Computed values

| compound | symmetry | case | theory | remark | result |
|---|---|---|---|---|---|
| Hf₄NiGe | #97 | - | optB88-vdW | - | formation enthalpy -0.45 eV per atom |
| MoIrZn | P4mm | - | GGA-PBEsol | - | cell volume per atom 14.2 A^3/atom |
| hafnium tungstate | #164 | +0.8% equibiaxial strain in (0001) | HSE06+D3 | - | computed band-gap energy 5.26 eV |
| Bi₃SbS₄Te₂ | #6 | - | HSE06+D3(BJ) | - | formation enthalpy -0.31 eV per atom |
| NaInGeO4 | I-4 | - | GGA-PBEsol | without LO-TO splitting | highest-frequency Γ mode without LO–TO splitting 765 1/cm |
| K₂AcLaSe₄ | #10 | - | AM05 | doubtful: it includes the strain energy of another functional's geometry | formation enthalpy -1.77 eV per atom |
| Ir₂Te | #194 | - | HISS | - | computed band-gap energy 0.00 eV |
| Fe₂O₅ | #12 | - | GGA-PBEsol | not the ground state | formation enthalpy -0.92 eV per atom |